Calculated properties

Compound, Space group, Theory, Result
CaFe2O4-type O4SrY2, -, r²SCAN, "RMS atomic displacement (Sr, a axis, 298 K) 0.082 Å; Sr rms displacement from equilibrium along b, ⟨u_b²⟩^(1/2), at 298 K 0.079 Å; u_rms of Sr along c at 298 K 0.081 Å; RMS atomic displacement (Y, a axis, 298 K) 0.069 Å; Y rms displacement from equilibrium along b, ⟨u_b²⟩^(1/2), at 298 K 0.060 Å; u_rms of Y along c at 298 K 0.065 Å"
orthorhombic S3Sc2, "Fddd, no. 70", r²SCAN, "RMS atomic displacement (Sc, a axis, 298 K) 0.089 Å; Sc rms displacement from equilibrium along b, ⟨u_b²⟩^(1/2), at 298 K 0.087 Å; u_rms of Sc along c at 298 K 0.083 Å; RMS atomic displacement (S, a axis, 298 K) 0.086 Å; S rms displacement from equilibrium along b, ⟨u_b²⟩^(1/2), at 298 K 0.084 Å; u_rms of S along c at 298 K 0.084 Å"
orthorhombic CoRb2Se2, "Ibam, no. 72", r2SCAN+rVV10, "RMS atomic displacement (Se, a axis, 298 K) 0.148 Å; Se rms displacement from equilibrium along b, ⟨u_b²⟩^(1/2), at 298 K 0.145 Å; u_rms of Se along c at 298 K 0.127 Å"
orthorhombic B2S4Sr, "Cccm, no. 66", r²SCAN, "RMS atomic displacement (S, a axis, 298 K) 0.082 Å; S rms displacement from equilibrium along b, ⟨u_b²⟩^(1/2), at 298 K 0.096 Å; u_rms of S along c at 298 K 0.096 Å"
tetragonal HfO6TaV, "P42nm, no. 102", r2SCAN+U, u_rms of Hf along c at 298 K 0.056 Å; √⟨u_⊥c²⟩ of Hf at 298 K 0.067 Å; u_rms of Ta along c at 298 K 0.055 Å; √⟨u_⊥c²⟩ of Ta at 298 K 0.062 Å; u_rms of V along c at 298 K 0.054 Å; √⟨u_⊥c²⟩ of V at 298 K 0.063 Å
Ag6PdF12, R-3, r²SCAN, u_rms of Ag along c at 298 K 0.123 Å; √⟨u_⊥c²⟩ of Ag at 298 K 0.141 Å; u_rms of Pd along c at 298 K 0.102 Å; √⟨u_⊥c²⟩ of Pd at 298 K 0.112 Å; u_rms of F along c at 298 K 0.171 Å; √⟨u_⊥c²⟩ of F at 298 K 0.168 Å
CuPt-ordered AlAs2Ga, "R3m, no. 160", r²SCAN, u_rms of Ga along c at 298 K 0.092 Å; √⟨u_⊥c²⟩ of Ga at 298 K 0.091 Å; u_rms of Al along c at 298 K 0.090 Å; √⟨u_⊥c²⟩ of Al at 298 K 0.090 Å; u_rms of As along c at 298 K 0.084 Å; √⟨u_⊥c²⟩ of As at 298 K 0.084 Å
rhombohedral CsO2Tl, "R-3m, no. 166", r²SCAN, u_rms of Cs along c at 298 K 0.128 Å; √⟨u_⊥c²⟩ of Cs at 298 K 0.100 Å; u_rms of Tl along c at 298 K 0.092 Å; √⟨u_⊥c²⟩ of Tl at 298 K 0.083 Å; u_rms of O along c at 298 K 0.098 Å; √⟨u_⊥c²⟩ of O at 298 K 0.105 Å
triclinic CuLu2O14S2Te2, "P-1, no. 2", r²SCAN, "RMS atomic displacement (Lu, a axis, 298 K) 0.083 Å; Lu rms displacement from equilibrium along b, ⟨u_b²⟩^(1/2), at 298 K 0.088 Å; u_rms of Lu along c at 298 K 0.097 Å; RMS atomic displacement (Cu, a axis, 298 K) 0.075 Å; Cu rms displacement from equilibrium along b, ⟨u_b²⟩^(1/2), at 298 K 0.120 Å; u_rms of Cu along c at 298 K 0.114 Å"
Sr2Ti2As2OF2, I4/mmm, r²SCAN, u_rms of O along c at 298 K 0.134 Å; √⟨u_⊥c²⟩ of O at 298 K 0.066 Å; u_rms of F along c at 298 K 0.105 Å; √⟨u_⊥c²⟩ of F at 298 K 0.095 Å
CoTeO4, P21/c, r2SCAN+U, "RMS atomic displacement (Co, a axis, 298 K) 0.070 Å; Co rms displacement from equilibrium along b, ⟨u_b²⟩^(1/2), at 298 K 0.074 Å; u_rms of Co along c at 298 K 0.070 Å; RMS atomic displacement (Te, a axis, 298 K) 0.053 Å; Te rms displacement from equilibrium along b, ⟨u_b²⟩^(1/2), at 298 K 0.051 Å; u_rms of Te along c at 298 K 0.050 Å"
tetragonal CoGeMg, "P4/nmm, no. 129", r²SCAN, u_rms of Mg along c at 298 K 0.087 Å; √⟨u_⊥c²⟩ of Mg at 298 K 0.091 Å; u_rms of Co along c at 298 K 0.078 Å; √⟨u_⊥c²⟩ of Co at 298 K 0.069 Å; u_rms of Ge along c at 298 K 0.082 Å; √⟨u_⊥c²⟩ of Ge at 298 K 0.071 Å
rhombohedral NaO6RhSr3, "R-3c, no. 167", r²SCAN, u_rms of O along c at 298 K 0.081 Å; √⟨u_⊥c²⟩ of O at 298 K 0.086 Å
huntite-type B4Fe3LaO12, -, r2SCAN+U, u_rms of O along c at 298 K 0.100 Å; √⟨u_⊥c²⟩ of O at 298 K 0.085 Å
monoclinic RuSi, "C2/m, no. 12", r²SCAN, "RMS atomic displacement (Ru, a axis, 298 K) 0.060 Å; Ru rms displacement from equilibrium along b, ⟨u_b²⟩^(1/2), at 298 K 0.053 Å; u_rms of Ru along c at 298 K 0.059 Å; RMS atomic displacement (Si, a axis, 298 K) 0.062 Å; Si rms displacement from equilibrium along b, ⟨u_b²⟩^(1/2), at 298 K 0.070 Å; u_rms of Si along c at 298 K 0.066 Å"
tetragonal AuK5O2Te, "P4/mmm, no. 123", r2SCAN+rVV10, u_rms of K along c at 298 K 0.153 Å; √⟨u_⊥c²⟩ of K at 298 K 0.151 Å; u_rms of Au along c at 298 K 0.100 Å; √⟨u_⊥c²⟩ of Au at 298 K 0.115 Å; u_rms of O along c at 298 K 0.105 Å; √⟨u_⊥c²⟩ of O at 298 K 0.131 Å